Simulation summary

formula & system & functional & remark & result \\
\hline
ZrO$_{2}$:Eu (Pca2₁, 12.5% cation-site substitution, 3.12% of O sites vacant for charge balance) & zero external stress, one Zr$_{28}$Eu$_{4}$O$_{62}$ SQS supercell, one domain, index 1 for the long axis and 3 for the polar axis, pointing along P relative to fluorite & LDA & not checked against measurements; a more distorted form of the stress-free polar phase is lower; functionals disagree widely & d33 -5.4 pm/V; d33,f (clamped film, along c) -1.02 pm/V \\
Hf$_{0.75}$Zr$_{0.25}$O$_{2}$:Ca (Pca2₁, 6.25% cation-site substitution, 3.12% of O sites vacant for charge balance) & zero external stress, one Hf$_{23}$Zr$_{7}$Ca$_{2}$O$_{62}$ SQS supercell, one domain, index 1 for the long axis and 3 for the polar axis, pointing along P relative to fluorite & LDA & not checked against measurements & d33 -2.5 pm/V; d31 0.4 pm/V; d32 -3.0 pm/V; d15 -0.8 pm/V; d24 7.5 pm/V; d33,f (clamped film, along c) -3.41 pm/V \\
Mg/Hf co-substituted wurtzite-type AlN with cation fractions x_Mg = 25% and x_Hf = 25% and the dopants successively filling adjacent cation planes normal to [0001] & monodomain state, Al$_{24}$Mg$_{12}$Hf$_{12}$N$_{48}$ cell at its equilibrium lattice parameters & HSE06 & the same calculation in r2SCAN+rVV10 missed its lab check & d33 10.9 pm/V; d31 -4.6 pm/V; d15 -5.8 pm/V; d33,f (clamped film, along c) 6.34 pm/V \\
Be-Zr co-doped wurtzite GaN with 25% Be and 25% Zr on the cation sites & cell and ions relaxed to zero stress, one Ga$_{24}$Be$_{12}$Zr$_{12}$N$_{48}$ SQS cell, single ferroelectric domain & r²SCAN+rVV10 & this method missed its lab check & d33 9.9 pm/V; d31 -3.8 pm/V; d15 -1.4 pm/V; d33,f (clamped film, along c) 6.51 pm/V \\
Ca-Ge co-doped wurtzite GaN with 12.5% Ca and 12.5% Ge on the cation sites & cell and ions relaxed to zero stress, one Ga$_{36}$Ca$_{6}$Ge$_{6}$N$_{48}$ SQS cell, single ferroelectric domain & r²SCAN+rVV10 & this method missed its lab check & d33 4.1 pm/V; d31 -1.9 pm/V; d15 -4.2 pm/V; d33,f (clamped film, along c) 2.83 pm/V \\